NiAs2/AlN(0001) Schottky contact; r2SCAN with HSE06 band edges (remark: this method failed its lab check); electron barrier: 2.11 eV; hole barrier: 3.50 eV
tetragonal BaMoO4(001) on tetragonal Sr2ZnN2(001); r2SCAN+rVV10; work of separation: 0.85 J/m²; shortest distance across: 2.49 Å; interface dipole: 1.55 eV
GaN with an amorphous ScSmO3 overlayer; r2SCAN meta-GGA (remark: a learned potential made the glass); insulator density: 5.620 g/cm³; insulator's optical permittivity: 4.071
single-layer MoSe2 with an amorphous Dy0.6Al0.4O0.91N0.39 overlayer; dielectric-dependent PBE0 (remark: a learned potential made the glass; this method failed its lab check; 4f levels left out); calculated insulator gap: 4.103 eV
cubic ThN(100) on hexagonal BeO(10-10); r2SCAN+rVV10; shortest distance across: 1.72 Å; interface dipole: 0.12 eV
tetragonal VNi3(112) on rhombohedral Ga2O3(0001); r2SCAN+rVV10; shortest distance across: 1.95 Å; interface dipole: 0.66 eV
tetragonal Nb5Se4(110) on rhombohedral KLaTe2(10-14); r2SCAN+rVV10; shortest distance across: 2.96 Å; interface dipole: 0.19 eV
Hf5Si3/Si(111) Schottky contact, with segregated Se; r2SCAN with HSE06 band edges (remark: this method failed its lab check); electron barrier: 0.46 eV; hole barrier: 0.66 eV
largely disordered IrZr/amorphous ZrO2, interfacial oxygen 2 nm⁻²; r2SCAN meta-GGA (remark: a learned potential made the glass); work function of the parted electrode: 3.856 eV; unrelaxed work of separation: 4.740 J/m²
Al_Ge at the GaAs/Ge(001) heterointerface, 0.78 × 10¹⁴ atoms per square centimeter; r2SCAN meta-GGA; segregation energy (from the interior of Ge): -0.65 eV
I-42m Zr3GeO8(001) on Fm-3m NbN(100); r2SCAN+rVV10 (remark: carriers leaked into the film; an idealized interface; this method failed its lab check); inverse interface capacitance with frozen ions: -1.1 m²/F; added equivalent oxide thickness with frozen ions: -0.4 Å
tetragonal TaRu(101) on cubic PbTe(100); r2SCAN+rVV10 (remark: this method failed a lab check: work of separation); work of separation: 1.85 J/m²
rhombohedral CuInO2(01-12) covered by body-centered cubic Ta(110); r2SCAN+rVV10 with HSE06 band edges (remark: this method failed a lab check: a barrier's change between two metals on one substrate); electron barrier: 0.15 eV; hole barrier: 1.53 eV
Be in place of Ga at the interface of Al(001) on GaAs(001), ending in As, 1.56×10¹⁴ per cm²; HSE06 hybrid DFT (remark: an idealized interface; the same calculation in r2SCAN failed its lab check on Si and Ge); electron barrier: 1.22 eV; hole barrier: 0.13 eV
Pnma SrHfO3(001) on Fm-3m Ni(110); r2SCAN+rVV10 (remark: this method missed its lab check); electronic permittivity of the film along the normal: 4.13
crystalline TaZrN2/amorphous HfO2, interfacial oxygen 4.5 nm⁻²; r2SCAN meta-GGA (remark: a learned potential made the glass; this method failed its lab check); effective work function: 4.264 eV
Imm2 Cu2SnTe3(010) on Pnma GeS(100); r2SCAN+rVV10; shortest distance across: 2.61 Å; interface dipole: 0.19 eV
Re3B/H-terminated diamond(001) Schottky contact; r2SCAN with HSE06 band edges (remark: this method failed its lab check); electron barrier: 4.92 eV; hole barrier: 0.38 eV
HfGa3/ZnSe(110) Schottky contact; r2SCAN meta-GGA; interface energy: 0.80 J/m²
P4/nmm LaOCl(001) on monolayer WSe2; r2SCAN+rVV10 (remark: an idealized interface; this method failed its lab check); inverse interface capacitance with frozen ions: 12.5 m²/F; added equivalent oxide thickness with frozen ions: 4.3 Å
R-3m CdCN2(01-12) on Fm-3m BaF2(110); r2SCAN+rVV10 with HSE06 band edges; valence offset (film less substrate): 3.42 eV; conduction offset (film less substrate): -1.82 eV
IrO2/4H-SiC(0001) Schottky contact; r2SCAN with HSE06 band edges (remark: this method failed its lab check); electron barrier: 1.49 eV; hole barrier: 1.65 eV; vs measured: IrO2 on SiC (4H): Schottky barrier for electrons = 1.64 eV (298 K, as-deposited contact, zero-bias apparent barrier, I-V)
P41212 TeO2(110) on P-3m1 Ag2BaS2(0001); r2SCAN+rVV10; work of separation: 0.37 J/m²; shortest distance across: 2.47 Å; interface dipole: -0.35 eV
film of cubic Li2Se(111) on rhombohedral CaCN2(01-12); r2SCAN+rVV10 with HSE06 band edges; valence offset (film less substrate): 0.55 eV; conduction offset (film less substrate): -0.63 eV